Calculated properties

RPBE//rev-vdW-DF2 predicts that the reaction CH2CNH* → CH2CN* + H* on Al-terminated NiAl(100) (remark: not checked against measurements) has an energy of reaction with all species adsorbed separately of -0.11 eV.

HSE06-D3(BJ)//r²SCAN+rVV10 gives the etch step (*Ge)2GeBr2 + H2O(g) → (*Ge)GeBr2(OH) + *GeH (H2O breaking the Ge-Ge back bond; once the site has reacted with 1 Br2) on Ge(111) whose top-layer Ge atoms each carry one Br (cell area 1.25 nm²) (remark: not checked against measurements; an adsorbed atom starts beneath the surface; includes the strain of a crowded layer; its electronic state is in doubt; other bonds change too) a ΔE_rxn (separated reactants → product) of -2.02 eV.

r²SCAN+rVV10//rev-vdW-DF2 gives I elimination from SiI₂OC(CH₃)(CHC(CH₃)(O))* on Sc/Si-terminated ScSi(010), lattice axes ordered c < a < b, yielding SiIOC(CH₃)(CHC(CH₃)(O))* + I* (remark: not checked against measurements) an energy of reaction with all species adsorbed separately of -1.31 eV.

RPBE//rev-vdW-DF2 predicts that SiH₄* → SiH₃* + H* on Ru(101̄5) precovered with 8.9 O/nm² (A = 1.35 nm²) (remark: not checked against measurements; the layer rearranges into a higher form than its reference, and a lower one may exist; it may split as it lands; the search may have missed a lower arrangement of the layer) has an energy of reaction with all species adsorbed separately of -0.50 eV.

HSE06-D3(BJ)//r²SCAN+rVV10 predicts that the reaction GeH2C4H9* → GeH3* + CH2C(CH3)2(g) (β-hydride elimination; the group's β H atom goes to the Ge atom that bore the alkyl) at the two atoms of one dimer (Ge-GeH2C4H9 and Ge-H) on otherwise H-covered Si(001)-2×1, with its top layer of Ge (2.36 nm² cell) (remark: not checked against measurements) has a reaction energy ΔE with the products at infinite separation of 1.30 eV, a reaction energy to the adsorbed products, before desorption of 1.07 eV and a ΔE for desorption of the volatile product of 0.23 eV.

r²SCAN+rVV10//rev-vdW-DF2 gives the reaction CH3C(O)2CHC(CH2)O* → CH3C(O)2CHC(CH)O* + H* on Rh(100) (remark: not checked against measurements) an energy of reaction with all species adsorbed separately of 0.30 eV.

optB88-vdW//rev-vdW-DF2 predicts that the reaction AlH2(N(CH3)2)* → AlH2* + N(CH3)2* on Al/Cu-terminated η2-CuAl(001) (axes b < c < a) (remark: this method puts whole depositions too far uphill) has an energy of reaction with all species adsorbed separately of 0.45 eV.